compound	space group	case	method	energy relative to the unstrained cell [meV/atom]	uniaxial stress, positive in tension [GPa]
rhombohedral ordered Hf0.6Ti0.4N	R-3m	+0.5% uniaxial deformation along [11-20]	MACE-MPA-0 (machine-learned potential)	0.282	1.662